First-principles data

Crystal	Symmetry	Method	Result
TiW2Cr	No. 216	r2SCAN	interband ε2 (3 eV) 20; interband ε2 (5 eV) 18
LaRhAl6	No. 123	r2SCAN	interband ε2 (3 eV) 17; interband ε2 (5 eV) 7.8
MgNiRuIn	No. 216	r2SCAN	interband ε2 (3 eV) 8.5; interband ε2 (5 eV) 6.7
CuAg4Au5	No. 123	r2SCAN	interband ε2 (3 eV) 7.4; interband ε2 (5 eV) 4.6
NbV2Rh3	No. 123	r2SCAN	interband ε2 (0.5 eV) 86; interband ε2 (0.75 eV) 46; interband ε2 (1 eV) 39; interband ε2 (1.25 eV) 40; interband ε2 (1.5 eV) 40; interband ε2 (2 eV) 39
Sr2CoCuN	No. 123	r2SCAN	interband ε2 (0.5 eV) 25; interband ε2 (0.75 eV) 13; interband ε2 (1 eV) 16; interband ε2 (1.25 eV) 18; interband ε2 (1.5 eV) 10; interband ε2 (2 eV) 12
BaAl3Ge3	No. 223	r2SCAN	interband ε2 (3 eV) 24; interband ε2 (5 eV) 6.8
ZnIn4	I4/mmm	r2SCAN	interband ε2 (3 eV) 3.4; interband ε2 (5 eV) 0.76
LaAu2InSn	P4/nmm	r2SCAN	interband ε2 (0.5 eV) 50; interband ε2 (0.75 eV) 34; interband ε2 (1 eV) 21; interband ε2 (1.25 eV) 16; interband ε2 (1.5 eV) 18; interband ε2 (2 eV) 19
Sr6Ag16N	Im-3m	r2SCAN	interband ε2 (0.5 eV) 101; interband ε2 (0.75 eV) 45; interband ε2 (1 eV) 32; interband ε2 (1.25 eV) 26; interband ε2 (1.5 eV) 16; interband ε2 (2 eV) 10
HoNiGe2	No. 63	r2SCAN	interband ε2 (0.5 eV) 47; interband ε2 (0.75 eV) 35; interband ε2 (1 eV) 24; interband ε2 (1.25 eV) 22; interband ε2 (1.5 eV) 18; interband ε2 (2 eV) 16
CeMgPt	P-62m	r2SCAN	interband ε2 (3 eV) 7.9; interband ε2 (5 eV) 7.5
Y4RhAu3	No. 123	r2SCAN	interband ε2 (3 eV) 7.6; interband ε2 (5 eV) 8.0
SrPd4Sn2	P42/mnm	r2SCAN	interband ε2 (3 eV) 8.2; interband ε2 (5 eV) 4.7
Pd6AuZn2	No. 136	r2SCAN	interband ε2 (0.5 eV) 61; interband ε2 (0.75 eV) 67; interband ε2 (1 eV) 53; interband ε2 (1.25 eV) 36; interband ε2 (1.5 eV) 27; interband ε2 (2 eV) 18
LaMnRuGe2	No. 119	r2SCAN	interband ε2 (3 eV) 13; interband ε2 (5 eV) 8.7